Computed values

r2SCAN+U gives Sr4Fe3IrO12 [P4/m] an Ir magnetic moment of 1.10 μB.
r2SCAN+rVV10 gives monoclinic K2PbZn2S4 [No. 12] an electron m* at 6° relative to the a axis of 0.22 m₀, an electron effective mass along b of 1.4 m₀ and an electron effective mass at 6° from the normal to the ab plane of 2.4 m₀.